Calculated properties

Compound, Symmetry, Theory, Debye characteristic temperature from elastic data [K]
LaGa2, "P6/mmm, hexagonal", DFT-PBEsol, 335.8